Relaxed structures from a DFT study of Al(CH3CH(CH2)CH3)3 adsorbed on Al/Sc-terminated Al3Sc(111) precovered with 2.5 CH3CH(CH2)CH3 per nm²

They can include metastable forms and reference structures, such as a clean host or a free molecule. Learned potentials proposed many of the starting structures, and made any amorphous part.

A slab (Al85C32H72Sc28), relaxed in rev-vdW-DF2 with the first 56 atoms held:
217
Lattice="15.3199 0 0 -7.66 13.2674 0 0 0 35" pbc="T T F"
Sc 0 0 6
Al 7.66 0 6
Al 2.736 0.948 6
Al 10.396 0.948 6
Sc 5.471 1.895 6
Al 13.131 1.895 6
Al 0.547 2.843 6
Al 8.207 2.843 6
Al 3.283 3.791 6
Sc 10.943 3.791 6
Al -1.641 4.738 6
Al 6.019 4.738 6
Sc 1.094 5.686 6
Al 8.754 5.686 6
Al -3.83 6.634 6
Al 3.83 6.634 6
Al -1.094 7.581 6
Sc 6.566 7.581 6
Al 1.641 8.529 6
Al 9.301 8.529 6
Sc -3.283 9.477 6
Al 4.377 9.477 6
Al -0.547 10.424 6
Al 7.113 10.424 6
Al -5.471 11.372 6
Sc 2.189 11.372 6
Al -2.736 12.32 6
Al 4.924 12.32 6
Al 6.019 0.316 8.364
Al 13.678 0.316 8.364
Al 1.094 1.264 8.364
Sc 8.754 1.264 8.364
Al 3.83 2.211 8.364
Al 11.49 2.211 8.364
Sc -1.094 3.159 8.364
Al 6.566 3.159 8.364
Al 1.641 4.107 8.364
Al 9.301 4.107 8.364
Sc 4.377 5.054 8.364
Al 12.037 5.054 8.364
Al -0.547 6.002 8.364
Al 7.113 6.002 8.364
Al 2.189 6.95 8.364
Sc 9.848 6.95 8.364
Al -2.736 7.897 8.364
Al 4.924 7.897 8.364
Sc 0 8.845 8.364
Al 7.66 8.845 8.364
Al -4.924 9.793 8.364
Al 2.736 9.793 8.364
Al -2.189 10.74 8.364
Sc 5.471 10.74 8.364
Al 0.547 11.688 8.364
Al 8.207 11.688 8.364
Sc -4.377 12.636 8.364
Al 3.283 12.636 8.364
Sc 12.027 0.625 10.689
Al -0.552 1.576 10.734
Al 7.149 1.569 10.749
Al 4.933 3.471 10.724
Al 0.012 4.429 10.729
Al -4.378 8.214 10.712
Sc 3.296 8.221 10.653
Al -1.606 9.128 10.741
Sc -1.085 11.967 10.746
Al 6.538 11.994 10.744
Al 4.37 0.62 10.8
Al 9.864 2.503 10.766
Sc 2.192 2.55 10.794
Al 12.65 3.46 10.815
Sc 7.645 4.391 10.753
Al 2.831 5.363 10.816
Al 10.377 5.354 10.751
Sc -2.2 6.298 10.801
Al 5.502 6.354 10.76
Al 0.555 7.249 10.772
Al 8.269 7.252 10.826
Al 6.016 9.187 10.757
Al 1.079 10.062 10.813
Sc 8.756 10.112 10.766
Al -3.838 11.088 10.775
Al 3.842 11.054 10.806
Al 1.656 12.936 10.762
Al -5.966 12.957 10.786
Al 7.691 0.083 12.996
Sc -3.266 9.496 13.032
Sc 0.003 0.004 13.053
Sc 5.543 1.95 13.093
Al 0.382 2.824 13.09
Sc 11.019 3.821 13.122
Al 5.912 4.845 13.079
Sc 1.159 5.623 13.097
Al 3.88 6.727 13.142
Al 11.35 6.744 13.084
Al 1.678 8.425 13.116
Al 7.001 10.549 13.089
Al 10.371 0.974 13.206
Al 13.122 1.802 13.158
Al 8.796 5.606 13.157
Al -1.024 7.601 13.239
Sc 6.66 7.654 13.189
Al 4.399 9.495 13.156
Sc 2.119 11.326 13.218
Al 2.79 0.94 13.289
Al 9.314 8.558 13.319
Al -0.52 10.351 13.317
Al -5.432 11.411 13.268
Al -2.71 12.343 13.266
Al 4.893 12.336 13.256
Al 8.273 2.868 13.394
Al 3.328 3.785 13.393
Al -1.597 4.768 13.395
H 6.084 2.28 15.149
H 6.158 7.228 15.134
H 2.743 10.745 15.125
C 0.509 11.102 15.135
C 7.14 2.66 15.163
H 11.596 3.98 15.204
C 2.306 4.394 15.15
C 12.616 4.449 15.179
H 1.45 5.122 15.164
C 8.144 8.361 15.167
H 0.131 12.111 15.365
H 1.827 3.463 15.513
H -2.918 6.592 15.523
H 8.166 9.426 15.46
H -2.079 3.661 15.641
H 7.019 3.686 15.558
H 9.058 7.903 15.589
H -0.233 10.414 15.588
H 8.29 0.912 15.705
H 4.106 5.465 15.742
C 6.931 7.681 15.841
C 1.856 10.856 15.838
H 1.53 8.698 15.929
H 9.752 2.906 16.081
C -2.747 5.674 16.126
H 7.962 5.773 16.099
H 5.795 9.537 16.072
C 7.874 1.8 16.218
H 4.382 2.979 16.227
C 3.302 4.879 16.233
H -0.578 5.94 16.153
H 2.352 12.952 16.226
H 10.448 5.499 16.591
C 1.856 9.52 16.587
C 7.358 6.478 16.69
C 6.109 8.671 16.675
C 9.036 2.566 16.847
H 2.194 6.684 16.761
C 2.265 12.001 16.771
H 6.088 0.712 16.866
C 3.94 3.687 16.943
C -1.418 5.853 16.86
H 2.859 9.274 16.969
C 11.412 5.573 17.119
H 6.479 5.936 17.078
H 5.203 8.184 17.072
H 3.241 11.789 17.236
C 6.911 1.302 17.302
C 2.618 5.795 17.252
H 8.669 3.456 17.385
H 1.16 9.571 17.441
H 3.18 3.139 17.525
H -1.218 4.991 17.521
H -1.429 6.763 17.481
H 7.963 6.818 17.546
H 6.709 9.036 17.524
H 9.584 1.937 17.566
H 4.73 4.009 17.64
H 1.517 12.123 17.571
H 6.469 2.151 17.847
H 11.519 4.678 17.756
H 1.8 5.263 17.763
H 11.375 6.458 17.775
H 7.434 0.667 18.036
H 3.332 6.135 18.022
H 4.476 1.444 19.364
H 1.029 3.337 19.511
H 0.26 4.853 20.042
H 2.872 1.75 20.064
H 4.1 3.032 20.075
C 3.948 1.947 20.188
C 0.734 3.923 20.395
H -1.117 2.898 20.696
H 0.747 1.222 20.896
H 1.659 4.201 20.929
H -2.923 12.658 20.873
C -0.215 3.13 21.296
C 4.442 1.453 21.548
H 5.534 1.633 21.581
H -4.506 12.962 21.616
C -3.43 13.21 21.679
C 0.413 1.803 21.775
H -1.187 4.9 22.139
H -0.381 1.195 22.251
C -0.668 3.991 22.478
H 3.935 3.301 22.572
H -3.052 12.829 22.64
C 3.79 2.211 22.72
Al 1.866 1.925 23.133
H -1.346 3.437 23.145
H 0.198 4.318 23.085
H 4.336 1.98 23.654
H -6.526 12.495 23.85
H 7.298 12.902 24.724
H -4.241 13.143 24.847
C -6.969 12.611 24.858
C 1.334 1.79 25.045
H 0.281 2.118 25.121
H 8.375 11.62 25.336
H 1.92 2.51 25.647
C 1.463 0.385 25.673
C -4.735 13.231 25.829
H -4.652 12.253 26.328
H 3.493 0.697 26.421
H 1.018 0.405 26.687

A slab (Al85C32H72Sc28), relaxed in rev-vdW-DF2 with the first 56 atoms held:
217
Lattice="15.3199 0 0 -7.66 13.2674 0 0 0 35" pbc="T T F"
Sc 0 0 6
Al 7.66 0 6
Al 2.736 0.948 6
Al 10.396 0.948 6
Sc 5.471 1.895 6
Al 13.131 1.895 6
Al 0.547 2.843 6
Al 8.207 2.843 6
Al 3.283 3.791 6
Sc 10.943 3.791 6
Al -1.641 4.738 6
Al 6.019 4.738 6
Sc 1.094 5.686 6
Al 8.754 5.686 6
Al -3.83 6.634 6
Al 3.83 6.634 6
Al -1.094 7.581 6
Sc 6.566 7.581 6
Al 1.641 8.529 6
Al 9.301 8.529 6
Sc -3.283 9.477 6
Al 4.377 9.477 6
Al -0.547 10.424 6
Al 7.113 10.424 6
Al -5.471 11.372 6
Sc 2.189 11.372 6
Al -2.736 12.32 6
Al 4.924 12.32 6
Al 6.019 0.316 8.364
Al 13.678 0.316 8.364
Al 1.094 1.264 8.364
Sc 8.754 1.264 8.364
Al 3.83 2.211 8.364
Al 11.49 2.211 8.364
Sc -1.094 3.159 8.364
Al 6.566 3.159 8.364
Al 1.641 4.107 8.364
Al 9.301 4.107 8.364
Sc 4.377 5.054 8.364
Al 12.037 5.054 8.364
Al -0.547 6.002 8.364
Al 7.113 6.002 8.364
Al 2.189 6.95 8.364
Sc 9.848 6.95 8.364
Al -2.736 7.897 8.364
Al 4.924 7.897 8.364
Sc 0 8.845 8.364
Al 7.66 8.845 8.364
Al -4.924 9.793 8.364
Al 2.736 9.793 8.364
Al -2.189 10.74 8.364
Sc 5.471 10.74 8.364
Al 0.547 11.688 8.364
Al 8.207 11.688 8.364
Sc -4.377 12.636 8.364
Al 3.283 12.636 8.364
Sc 2.189 2.544 10.682
Sc 7.686 4.458 10.715
Sc -2.197 6.344 10.675
Al 5.477 6.306 10.747
Al 1.068 10.118 10.738
Sc 8.745 10.148 10.719
Al -3.825 11.072 10.704
Al 1.646 12.958 10.711
Sc 12.035 0.648 10.775
Al 4.372 0.653 10.759
Al -0.51 1.582 10.766
Al 7.182 1.584 10.834
Al 9.852 2.55 10.764
Al 4.938 3.478 10.776
Al 12.662 3.477 10.825
Al 0.014 4.451 10.801
Al 2.777 5.352 10.778
Al 10.442 5.371 10.757
Al 0.531 7.309 10.819
Al 8.269 7.274 10.817
Al -4.401 8.221 10.753
Sc 3.259 8.198 10.756
Al 6.012 9.142 10.775
Al -1.613 9.169 10.762
Al 3.885 11.029 10.788
Sc -1.101 12.026 10.781
Al 6.538 12.002 10.78
Al -5.962 12.957 10.821
Sc -3.305 9.498 13.035
Sc 2.17 11.353 13.039
Al 10.239 0.882 13.098
Al 2.778 1.026 13.131
Al 8.287 2.911 13.137
Al 5.965 4.636 13.089
Al -1.561 4.825 13.13
Al 3.97 6.536 13.083
Al 9.354 8.606 13.136
Al 6.984 10.342 13.084
Al -2.911 12.27 13.098
Sc 5.537 1.821 13.214
Al 0.548 2.859 13.201
Sc 11.04 3.735 13.207
Al 3.293 3.799 13.214
Al 8.835 5.707 13.242
Sc 1.152 5.782 13.211
Al 11.474 6.65 13.2
Sc 6.655 7.482 13.203
Al -1.176 7.617 13.172
Al 4.921 12.279 13.222
Sc -7.621 13.218 13.198
Al 13.192 1.933 13.251
Al 1.59 8.545 13.293
Al 4.353 9.46 13.263
Al -0.532 10.397 13.251
Al -5.495 11.392 13.281
Al -0.004 13.26 13.301
H 14.819 0.302 15.142
C 12.188 2.424 15.127
C 7.915 6.276 15.139
C 1.7 7.372 15.149
C 6.679 0.588 15.166
H 5.083 2.226 15.177
H 10.496 3.949 15.2
H 0.774 5.29 15.193
H 6.398 7.989 15.178
C -6.472 12.028 15.152
H 11.873 1.389 15.358
H 7.631 5.254 15.446
H 2.77 7.493 15.391
H 8.943 6.448 15.512
H 8.619 10.99 15.451
H -1.279 12.83 15.451
H 7.695 0.74 15.575
H 13.196 2.549 15.57
H 1.19 8.255 15.581
H -5.469 12.258 15.553
C -7.486 12.967 15.842
C 5.738 1.592 15.866
C 11.251 3.406 15.861
H -2.618 5.04 15.9
C 1.146 6.127 15.872
C 6.984 7.28 15.853
H 5.356 5.84 16.039
H 1.588 1.349 16.085
H 7.283 3.12 16.078
H 3.102 5.185 16.138
H -0.867 6.949 16.104
H 6.305 11.423 16.076
H 4.152 0.12 16.166
H 8.563 8.759 16.165
H 9.756 1.879 16.32
C 12.021 4.514 16.584
C 0.866 0.776 16.687
C 4.71 0.87 16.746
C 6.507 2.632 16.687
C 2.215 5.444 16.735
C -0.087 6.471 16.715
C 5.898 6.565 16.664
C 7.776 8.247 16.741
C 6.822 12.181 16.684
C 10.34 2.655 16.84
H 11.333 5.258 17.014
H 0.127 1.485 17.096
H 5.828 3.412 17.065
H 5.167 7.285 17.067
H 6.059 12.852 17.112
H 3.987 1.584 17.173
H 1.821 4.516 17.18
H -0.514 5.566 17.173
H 7.115 9.01 17.182
H 9.638 3.342 17.339
H 12.618 4.079 17.403
H 1.402 0.31 17.529
H 6.994 2.145 17.547
H 6.356 6.024 17.509
H 0.197 7.166 17.521
H 7.341 11.672 17.512
H 5.224 0.357 17.575
H 10.955 2.166 17.613
H 2.527 6.116 17.551
H 8.258 7.689 17.56
H 8.753 1.03 18.95
H -0.13 13.186 19.613
C 8.202 0.755 19.863
H 7.571 1.614 20.146
H 4.897 1.305 20.384
H 10.692 1.857 20.444
H 2.134 12.816 20.627
C 9.161 0.379 20.996
H 3.755 0.171 21.143
C 4.714 0.695 21.283
C 10.092 1.553 21.317
H -2.151 13.203 21.335
H 9.503 2.443 21.62
H 6.204 2.926 21.77
H 0.01 12.408 21.995
H 10.781 1.313 22.142
C 0.752 13.181 22.265
C 4.693 1.558 22.548
H 3.836 2.252 22.451
C 5.983 2.394 22.717
H 1.477 12.682 22.937
Al 7.596 1.391 23.323
H 5.794 3.189 23.461
H 3.485 0.147 23.724
C 4.438 0.696 23.789
H -2.424 13.204 23.904
H 7.787 4.369 24.14
H 9.54 4.317 24.45
H 4.42 1.303 24.707
H 9.657 1.728 24.701
C 8.55 4.32 24.934
C 8.589 1.788 24.994
H 8.468 5.244 25.528
H 8.445 0.904 25.649
H 6.17 3.057 25.724
C 8.354 3.073 25.803
C 6.977 3.081 26.473
H 9.107 3.121 26.614
H 6.851 2.205 27.129
H 6.837 3.985 27.086
